First-principles data

SCAN predicts that W2S3Se (Pm) has a theoretical E$_{gap}$ of 1.02 eV.
DFT-r2SCAN predicts that zinc-blende CdSe (F-43m, #216) (+2.25% shear deformation between [001] and [110]) has a theoretical E$_{gap}$ of 0.97 eV. Measurements on unstrained CdSe (sphalerite, F-43m) find a band gap of 1.7 eV (300 K, direct).
DFT-PBEsol gives ordered In$_{0.5}$Al$_{0.125}$Ga$_{0.375}$P$_{0.75}$As$_{0.25}$ (Pm, #6) a theoretical E$_{gap}$ of 0.20 eV.
PBE0 gives trigonal La₂BiAl₃O₉ (P3̄m1, No. 164) a theoretical E$_{gap}$ of 5.15 eV.
DFT-PBEsol predicts that CoAg (Pmm2) (on the lattice of CoCu) has a theoretical E$_{gap}$ of 0.00 eV.
GW (G0W0@PBEsol) gives BeIBr (Ima2, #46) a theoretical E$_{gap}$ of 6.39 eV.
HSE03 predicts that corundum-type Tl$_2$O$_3$ has a theoretical E$_{gap}$ of 0.00 eV. In the lab, Tl2O3 (Ia-3) shows a band gap of 1.4 eV.
DFT-PBE predicts that GeHf$_3$O$_8$ (Amm2, #38) has a theoretical E$_{gap}$ of 2.37 eV.